Crystal	Symmetry	System	Method	Remark	Result
antiperovskite Sc3AlC	No. 221	r2SCAN structure	HSE06	its Fermi surface is small, so slight doping could change this greatly	Fermi velocity averaged over the Fermi surface 3.40 ×10⁵ m/s
In-Ga-Zn oxide (amorphous, 4:1:1 metal atomic ratio)	-	O atom (bonded to 3 In and 1 Zn at 1.97 to 2.33 Å), defect-free, quenched sample 1	r²SCAN	such values missed their lab check; a learned potential made the glass	electric quadrupole coupling constant C_Q of the O-17 nucleus -3.43 MHz; ηQ 0.63
amorphous SiO2 with 4.1×10¹⁴ OH/cm²	-	reaction [C2H3O2]* + Mo(cht)(CO)3 → [C2H3O2]Mo(cht)(CO)2* + CO (Mo(cht)(CO)3 = tricarbonyl(cycloheptatriene)molybdenum) at a full inhibitor layer of acetic acid (bound by AcOH + OH* → C2H3O2* + H2O; 3.4 per nm²), 1.45 nm² cell, gas at 10 Pa	transition-state theory on HSE06-D3(BJ)//r²SCAN+rVV10	not checked against measurements; an unconfirmed saddle; one patch of a glass that a learned potential made; the slab has a lower form; with estimated vibrations	kB T² d ln k/dT for the reaction from the adsorbed state at 250 °C 1.61 eV; base-10 logarithm of the unimolecular rate constant from the adsorbed state in s⁻¹ at 250 °C -2.3; log10(k_−1/s⁻¹) for the reverse step at 250 °C 7.2; lg of the reactive collision probability at the surface at 250 °C -13.9
gas-phase reaction MoF4Cl → MoF3Cl + F	-	-	ωB97M-V//PBE0-D3(BJ)	-	bond dissociation enthalpy (BDE) at 298 K 371.1 kJ/mol; ΔGr at 298 K and 1 bar 327 kJ/mol; ΔGr at 500 K and 1 bar 297 kJ/mol; ΔGr at 700 K and 1 bar 268 kJ/mol
single Sr atom on freestanding 1H-WS2 monolayer with an S divacancy formed by removing the top and bottom S atoms of one column	-	-	RPBE on r²SCAN+rVV10 geometries	the same calculation in r2SCAN+rVV10 missed its lab check	E_ads at the most favorable site, referenced to the isolated atom, positive for binding 2.41 eV; ΔETS for atom permeation, referenced to the gas-phase atom 6.48 eV; energy at the most stable site relative to an adatom on the pristine sheet -2.18 eV; transition-state energy of through-layer migration, adatom on the pristine layer as reference 6.71 eV
initially bare RuAl(110), after adsorbing 12.0 H per nm²	-	removal of one surface atom as AlH3(g), 1.00 nm² cell	RPBE//r²SCAN+rVV10	not checked against measurements; an upper bound; r2SCAN+rVV10's magnetism here may be an artefact	removal energy at the easiest site found, with any ligands taken from the surface 5.46 eV
TiN(111), with a full layer of O in the places of the next N, and H on one O in three, carrying the product of Mo(CO)6 → Mo(CO)5* + CO	-	H2 adsorbed, 0.93 nm² cell	rev-vdW-DF2//r²SCAN+rVV10	not checked against measurements; the precursor's own reaction is doubtful	energy change on adsorption of the intact molecule (negative if bound) -0.11 eV
CH3CH2CH2C* → CH2CH2CH2C* + H* on Ir(111)	-	-	optB88-vdW//rev-vdW-DF2	not checked against measurements	reaction energy with each species adsorbed separately 0.00 eV
wurtzite GaN	P63mc	interstitial F next to interstitial F, in its lowest form at each charge	HSE06	not checked against measurements	hydrostatic strain-induced shift in formation energy for charge state q = -1 at ΔV/V = -1.5%, with EF at the valence band maximum 306 meV; hydrostatic strain-induced shift in formation energy for charge state q = -1 at ΔV/V = +1.5%, with EF at the valence band maximum -295 meV; E_form(ε_biax = -2%) − E_form(ε_biax = 0), (001) plane, q = -1, EF = EV 251 meV; E_form(ε_biax = +2%) − E_form(ε_biax = 0), (001) plane, q = -1, EF = EV -394 meV; formation energy at -1% strain under [100] uniaxial stress relative to the unstrained crystal, charge state -1, energetically most favourable orientation, Fermi level at the valence band maximum -5 meV; formation energy at +1% strain under [100] uniaxial stress relative to the unstrained crystal, charge state -1, energetically most favourable orientation, Fermi level at the valence band maximum -86 meV
gas-phase abstraction Ru(C2H5)Cp(CO)2 + NH2 → Ru(CH3CH)Cp(CO)2 + NH3	-	-	PW6B95-D3(BJ)//ωB97X-D3(BJ)	the same calculation in ωB97M-V missed its lab check on transition metals' reaction enthalpies	heat of reaction ΔH at 298 K -44.9 kJ/mol
otherwise H-passivated (110) surface of Si	-	band of the bend of SiH bonded to Ge and two Si (2 modes per cell) at the reacting site after the step SiH2Cl2(g) → SiH2Cl* + Cl* (at two bonded surface atoms (bare Ge and bare Ge)), 1.3 nm² cell	PBEsol	not checked against measurements; the product may have lower forms; rough, from few k-points	IR band intensity per simulation cell (sum over both field directions parallel to the surface) 580 km/mol
monoclinic HfO2	P21/c	interstitial Ag, charge +3, atom: Hf with 7 O at 2.02 to 2.25 Å and 1 Ag at 2.63 Å, 2.6 Å from the defect	r²SCAN	-	ground-state q_Bader(Hf) 2.59 e; change in Hf Bader charge relative to the perfect crystal -0.06 e
orthorhombic NiSi	No. 62	vacancy-assisted sodium migration, on Si's site, paired with a vacancy of Si, axes b < a < c	RPBE on r²SCAN geometries	not checked against measurements; activation energies built on it missed their lab check	Em along [010] 1.34 eV; upper bound on the migration barrier for three-dimensional diffusion 1.59 eV; E_saddle,max (solute hops) − E_min (solute–vacancy pair) 0.13 eV
CHOH* → COH* + H* on Mo(111)	-	-	r²SCAN+rVV10//rev-vdW-DF2	not checked against measurements	reaction energy with each species adsorbed separately -0.60 eV
gas-phase reaction Hf(NEtMe)4 + H2S → Hf(NEtMe)3(SH) + HNEtMe	-	-	ωB97M-V//PBE0-D3(BJ)	not checked against measurements; the barrier from the reactants' complex may be much higher	one-step activation enthalpy at 298 K relative to the separated reactants 7.7 kJ/mol; single-step Gibbs energy of the transition state relative to separated reactants at 298 K and 1 bar 56 kJ/mol; single-step Gibbs energy of the transition state relative to separated reactants at 500 K and 1 bar 90 kJ/mol; single-step Gibbs energy of the transition state relative to separated reactants at 700 K and 1 bar 124 kJ/mol
O–F pair (neutral atoms, isolated)	-	lowest electronic state found, relative to the separate atoms	scalar-relativistic r²SCAN	not checked against measurements	pair potential V(r) at r = 0.8 Å 22.90 eV; pair potential V(r) at r = 0.9 Å 9.794 eV; pair potential V(r) at r = 1 Å 3.010 eV; pair potential V(r) at r = 1.1 Å -0.380 eV; pair potential V(r) at r = 1.2 Å -1.937 eV
monoclinic HfO2(010) between TiN(001) electrodes with 7.5 more O per nm²	-	O atom (bonded to 1 Ti at 1.78 Å and 1 Hf at 1.96 Å with an angle of 127°; 1.6 Å into the monoclinic HfO2(010) from the electrode's outer plane) in a stack	PBEsol ΔSCF on r²SCAN geometries	atoms' shifts narrowly missed their lab check; one small model of the interface; the oxide's binding energies are probably too high	O 1s core-level binding energy referenced to EF and calibrated against one experimental peak 529.54 eV
In-Ga-Zn oxide (amorphous, 1:4:1 metal atomic ratio)	-	O atom (bonded to 1 In and 2 Ga at 1.83 to 2.27 Å), defect-free, quenched sample 1	HSE06 on r²SCAN geometries	such values missed their lab check; a learned potential made the glass	electric quadrupole coupling constant C_Q of the O-17 nucleus 5.35 MHz
orthorhombic HfPtSi	No. 62	r2SCAN structure, axes b < a < c	PBEsol + Boltzmann transport with a constant mean free path	the same calculation in r2SCAN missed its lab check; the mean Hall coefficient's sign depends on the scattering that is assumed	initial slope dρ_H/dB of the ordinary Hall resistivity for B ∥ a at 295 K (negative if electron-like) -85.7 ×10⁻¹⁰ m³/C; ordinary low-field Hall coefficient RH for B ∥ b at 295 K (negative for electrons) 85.9 ×10⁻¹⁰ m³/C; 295 K low-field ordinary Hall coefficient (B along c, electrons negative, holes positive) 77.1 ×10⁻¹⁰ m³/C; direction-averaged ordinary low-field Hall coefficient RH at 295 K (negative for electrons) 25.7 ×10⁻¹⁰ m³/C
F at an interstitial site in a-InGaZnO4	-	charge -1, as a fluoride ion, with F bonded to In at 2.12 Å, Zn at 2.23 Å, In at 2.28 Å	r²SCAN	a learned potential made the glass	highest local vibrational mode frequency of the defect (harmonic, frozen host) 419 cm-1; Bader charge q_Bader of that F -0.80 e
aqueous oxidation of the Si-Si bond of Si(BH3⁻)(SiH3)(OH)-SiH3 (a cluster model of silicon with boron) by HO2⁻	-	3 further explicit waters, etchant at 1 mol/L, multistep oxidation	DLPNO-CCSD(T)/CBS//B3LYP-D4 plus ωB97M-V/SMD solvation	this method missed its lab check; continuum solvation is poor at so high a charge	Gibbs free energy barrier at 25 °C (largest rise from the reactants or any preceding minimum) 53.5 kJ/mol; log10 of the reaction rate per bond in 1/s from the Eyring equation at 25 °C with 1 M etchant 3.4
non-crystalline In-Zn oxide of metal composition In:Zn = 2:1	-	In atom (bonded to 6 O; to 5 O without the defect; 3.73 Å from the defect) at an O vacancy holding one H (charge +1; as H on metal; the missing O was bonded to 3 In; nearest metals In at 2.0 Å, In at 2.1 Å, In at 2.8 Å, In at 3.3 Å and In at 3.7 Å)	LAK on r²SCAN geometries	such values missed their lab check, which had only other elements; a learned potential made the glass	QCC C_Q for In-115 -203 MHz
Si3N4(0001) (β phase, NH2: 6.0 nm⁻², NH: 6.0 nm⁻²)	-	surface N atom (bonded to 2 H and Si, and to Hf of the adsorbate; donating an H bond to N; 0.1 Å above the adsorbate-free surface's top heavy atom; one of 3 alike) beside the adsorbed product of the step Hf-N-H* + BCl3 → Hf-N-BCl2* + HCl (earlier: HfCl4 binds at N-H and loses Cl as HCl, then NH3 replaces the grafted group's Cl with NH2, releasing HCl (three times)), coverage 0.67 per nm²	r²SCAN on r²SCAN+rVV10 geometries	the product may have lower forms	Bader atomic charge q(N) in the electronic ground state -1.63 e; final-state Bader charge of N, including the core-hole charge -1.42 e; max–min spread in initial-state N 1s chemical shifts among like atoms 0.31 eV
In-Ga-Zn oxide (amorphous, 2:3:1 metal atomic ratio)	-	Zn atom (bonded to 4 O; to 5 O without the defect; 2.63 Å from the defect) at an O vacancy holding one H (charge -1; as H on metal; the missing O was bonded to 1 In, 2 Ga and 1 Zn; nearest metals Zn at 1.5 Å, Ga at 1.8 Å, Ga at 2.1 Å, Zn at 2.6 Å and In at 3.6 Å)	r²SCAN	such values missed their lab check; a learned potential made the glass; metals trap two of the electrons, and in HSE06 such forms are almost never as stable as charge +1	C_Q (e²qQ/h) of ⁶⁷Zn 34.8 MHz; ηQ 0.47